Simulation summary

| Formula | Space group | System | Functional | Remark | Surface formation energy [J/m^2] |
|---|---|---|---|---|---|
| Pt5Co | #123 | (101)-oriented surface, 10.6 Å slab | DFT-LDA | doubtful: it includes the strain energy of another functional's geometry | 2.37 |
| Zn3NiZr4 | #123 | (110)-oriented surface, 11.5 Å slab | HISS | doubtful: it includes the strain energy of another functional's geometry | 1.80 |
| Ni2PdCo | #187 | (11-20)-oriented surface, 7.7 Å slab | BEEF-vdW | doubtful: it includes the strain energy of another functional's geometry | 1.83 |
| Hf6Si2P | #189 | (10-10)-oriented surface, 12.4 Å slab | PET-OMat-S (machine-learned potential) | - | 1.98 |
| Ta3MoSi2 | Fmm2 | (110) surface, 6.5 Å film | vdW-DF3-opt2 | doubtful: it includes the strain energy of another functional's geometry | 2.66 |
| Sn4Zn | #68 | (010)-oriented surface, 11.8 Å slab | WC | doubtful: it includes the strain energy of another functional's geometry | 0.54 |
| Sn2BiSbTe5 | Cm | (010) surface, 12.4 Å film | DFT (PBEsol) | - | 0.23 |
| V3Ag2S6Se | #189 | (10-10)-oriented surface, 4.7 Å slab | r2SCAN+rVV10 | - | 1.23 |
| ZnSiO3 | #30 | (010)-oriented surface, 3.6 Å slab | rigid-ion Morse (force field) | - | 1.54 |
| MoZrN | #129 | (100)-oriented surface, 11.2 Å slab | PET-OMAD-S (machine-learned potential) | - | 3.02 |
| AlCuFeTi | #216 | (110)-oriented surface, 8.3 Å slab | rMS-RPBEl | doubtful: it includes the strain energy of another functional's geometry | 1.82 |
| InZnNiPd | #216 | (110)-oriented surface, 8.7 Å slab | hybrid DFT (HSE06) | doubtful: it includes the strain energy of another functional's geometry | 1.11 |
| ScNiP | Pnma | (001) surface, 10.5 Å film | hybrid DFT (HSE06) | doubtful: it includes the strain energy of another functional's geometry | 2.16 |
| Bi2AuSb | #166 | (10-10)-oriented surface, 3.7 Å slab | DFT-LDA | doubtful: it includes the strain energy of another functional's geometry | 0.52 |
| AgZr2Hf | #123 | (110)-oriented surface, 11.1 Å slab | HSE12s | doubtful: it includes the strain energy of another functional's geometry | 1.73 |
| SnInAu2 | #59 | (100)-oriented surface, 6.4 Å slab | HSEsol | doubtful: it includes the strain energy of another functional's geometry | 0.88 |
| ZnHg4Se2Te3 | #44 | (100)-oriented surface, 8.9 Å slab | DFT (PBEsol) | - | 0.18 |
| BiCdBaF | #129 | (100)-oriented surface, 4.6 Å slab | hybrid DFT (HSE06) | - | 0.42 |
| AgCd2GaSe4 | Cm | (010) surface, 4.2 Å film | HSE03 | doubtful: it includes the strain energy of another functional's geometry | 0.19 |
| IrScY | #189 | (10-10)-oriented surface, 12.2 Å slab | vdW-DF-C09 | doubtful: it includes the strain energy of another functional's geometry | 1.60 |
| Al4RhY2Ge2 | #139 | (100)-oriented surface, 8.3 Å slab | SevenNet-0 (machine-learned potential) | - | 0.96 |
| BaLaNO | Pca21 | (010) surface, 8.6 Å film | r2SCAN+rVV10 | - | 0.54 |
| SnAu | #123 | (110)-oriented surface, 14.6 Å slab | DFT (PBEsol) | - | 0.53 |
| LaYPdCu | F-43m | (110) surface, 10.0 Å film | HSEsol+SOC | doubtful: it includes the strain energy of another functional's geometry | 0.90 |